Computed values

Compound  System  Theory  Remark  ¹¹⁵In C_Q [MHz]
In-Ga-Zn oxide (amorphous, 3:1:2 metal atomic ratio)  In atom (bonded to 4 O and 1 H; to 5 O without the defect; 2.05 Å from the defect) at an O vacancy holding one H (charge +1; as H on metal; the missing O was bonded to 3 In; nearest metals In at 2.1 Å, In at 2.2 Å, In at 2.6 Å, Zn at 3.3 Å and Zn at 3.5 Å)  HSE06 on r2SCAN geometries  such values missed their lab check, which had only other elements; a learned potential made the glass  299